Computed values

[PET-OMat-S (machine-learned potential)] Sc₂SbTe [#166]: bulk modulus B_0 = 62 GPa
[r²SCAN] Ti2Au2InGa3 [Fmmm]: crystal density = 10.07 g/cm3, mean nearest-neighbour (NN) spacing = 2.833 angstrom, lattice constant a = 7.853 angstrom, lattice parameter b = 8.170 angstrom, c-axis length = 8.361 angstrom, mean In–neighbor distance (12 nearest neighbors) = 2.874 angstrom
[r²SCAN+SOC] V₃Pd₄ [#191]: cell volume per atom = 14 Å³/atom
[LDA] CsInSe [#63]: lowest zone-center optical phonon frequency (negative if imaginary) = 36.61 1/cm